{"compound": "rutile TiO2", "space_group": "P4_2/mnm, No. 136", "system": "F-F pair (FO–FO), charge +1, spin 1/2, about C1 symmetry, nucleus: Ti with 6 O at 2.01 to 2.04 Å, with the most spin", "method": "hybrid DFT (HSE06)", "remark": "not checked against measurements; this charge is never the stable one", "quadrupole coupling eQVzz/h of ⁴⁷Ti [MHz]": 36.9, "field-gradient asymmetry η": 0.07}